Calculated properties

According to r²SCAN, cubic Sc$_2$IrIn intermetallic [#225] has a shear modulus of 40 GPa and a Young's modulus of 108 GPa.

According to r2SCAN+rVV10, orthorhombic CsYZnTe$_3$ (cesium yttrium zinc telluride) [#63] has a shear modulus of 15 GPa and a Young's modulus of 36 GPa.

At the r2SCAN+rVV10 level, tetragonal CdSb$_2$ (cadmium antimonide) [#98] shows a shear modulus of 16 GPa and a Young's modulus of 41 GPa.

At the r²SCAN level, orthorhombic Ca$_3$Ag$_2$In$_9$ intermetallic [#71] shows a shear modulus of 24 GPa and a Young's modulus of 63 GPa.